Computed values

At the HSE06@PBE level, the (1 0 0) orthorhombic HfGeO4 surface (Cmmm, #65) (film thickness 9.8 Å) shows a calculated minimum direct energy gap of 2.421 eV.

According to GLLB-SC, the (0 0 1) tetragonal ordered Sc0.5Al0.5N surface (I41/amd, #141) (film thickness 8.3 Å) has a calculated minimum direct energy gap of 3.168 eV.

According to PBEsol, the (0 1 0) monoclinic Cu2InAlO4 surface (C2/m, #12) (film thickness 6.1 Å) has a calculated minimum direct energy gap of 0.470 eV.

According to LDA, a two-dimensional crystal of alpha-SnO (2-layer-thick film) has a calculated minimum direct energy gap of 2.165 eV. Experiment gives bulk SnO (P4/nmm) a smallest direct gap of 2.27 eV.